dried amorphous SiO2, with strained, exposed Si and 1.4 free OH per nm², HfCl4 adsorbed on a full inhibitor layer of butanethiol (bound by BuSH → C4H9S* + H*; 0.7 per nm²), 1.45 nm² cell, gas at 10 Pa | transition-state theory on r2SCAN+rVV10 (remark: not checked against measurements; one patch of a glass that a learned potential made; the slab has a lower form; with estimated vibrations) | log10 of the fractional coverage of physisorbed or chemisorbed intact molecules in equilibrium with the gas at 250 °C, not counting reactions: -3.4